Simulation summary

With transition-state theory on optB88-vdW//r²SCAN+rVV10, we obtain for the reaction MoH(C5H5)2* + H2 → MoH2(C5H5)2* + H* (with that H on an atom that held the fragment) on amorphous SiO2 with 4.1 OH per nm², carrying the product of O-H* + MoCp2H2 → O-MoH(C5H5)2* + H2 (lateral cell area 1.45 nm², under 10 Pa of gas) (remark: not checked against measurements; an approximate top, which may be no true saddle; one patch of a glass that a learned potential made; the precursor's own reaction is doubtful; the slab has a lower form) an Arrhenius activation energy for reaction from the adsorbed state (250 °C) of 1.22 eV, a lg(k/s⁻¹) for the reaction starting from the adsorbed state, 250 °C of -0.1 and a log₁₀ of the forward reaction rate per surface site (s⁻¹) at 250 °C, back reaction ignored of -7.4.

With r²SCAN with HSE06 band edges, we obtain for an arsenic dopant on an oxygen site (As_O) in monoclinic hafnium dioxide (P2_1/c) (4e site, 3 Hf + 1 O neighbors, mean distance 2.19 Å) (remark: such peaks were too low in GaN; this method missed its lab check on levels) a vertical emission energy for radiative hole capture by the -1 state of 2.45 eV.

With r²SCAN+rVV10, we obtain for the reaction Si-O + HCl → Si-Cl + H-O of one molecule with one Si-O bond in a-SiO2 with OH:Si = 1:6 (Si36O75H6 cell) (before reaction, molecule next to a 1.64 Å scissile bond chosen as representative, where the attacked silicon has 4 O ligands and the leaving oxygen binds 2 Si at 132° to the bond) (remark: the glass is a bond-switching model) a partial charge of the attacked silicon from Bader analysis of 3.27 e, a net Bader charge on the departing O of -1.63 e, a partial charge (Bader) on the molecule's Cl of -0.33 e and a q_Bader(transferred H) of 0.34 e.

With r²SCAN ΔSCF on HSE06 geometries, we obtain for an O atom (bonded to 2 Si at 1.62 Å with an angle of 152°; 2.0 Å from the defect's centre; 0.1 Å into the amorphous SiO2 from the interface) at a Si dangling bond (backed by two Si and one O) with added F (charge 0; 0.2 Å into the Si from the interface) in a stack of SiO2/Si(001) (model 3) (remark: atoms' shifts narrowly missed their lab check; one small model of the interface) an EB − ⟨EB⟩ for O 1s (average taken inside the amorphous SiO2 without the defect) of -0.79 eV.

Calculations on a C atom (bonded to H and 2 N; one of 2 alike) of intact adsorbed 1,2,4-triazole on Al2O3 (amorphous, 7.2 surface OH per nm²) (coverage 0.90 × 10¹⁴ cm⁻²) with r²SCAN+rVV10 (remark: one small patch, and a learned potential made the glass; the surface is metastable, as it has a lower form) yield a bond length d(C-H) of 1.08 Å, a length of the shortest carbon–nitrogen bond of 1.33 Å, a maximum C–N bond length of 1.35 Å and a height above the topmost non-hydrogen atom of the adsorbate-free surface of 0.8 Å.

With r²SCAN with semicore states, we obtain for a Ga atom (bonded to 5 O at 1.83 to 2.11 Å) in InGaZnO4 (amorphous) (defect-free quenched configuration #6) (remark: such values missed their lab check; a learned potential made the glass) a ⁷¹Ga C_Q of -27.3 MHz.

With r²SCAN with semicore states, we obtain for an In atom (bonded to 6 O at 2.03 to 2.49 Å) in amorphous In-Ga-Zn-O (In:Ga:Zn = 1:3:6) (defect-free quenched configuration #4) (remark: such values missed their lab check, which had only other elements; a learned potential made the glass; the sign means little, as η is near 1) an indium-115 quadrupolar coupling C_Q of -389 MHz.

Calculations on a freestanding (100) thin film (t = 1.02 nm) of scandium trialuminide (Al3Sc) (Pm-3m) (5 atomic planes, Al termination on each side, ordered Cl adsorption on the top surface at 6 atoms nm⁻²) with PBEsol on rescaled r²SCAN geometries (remark: this method missed its lab check on elements' work functions) yield a mean work function φ (upper and lower surfaces) of 4.22 eV.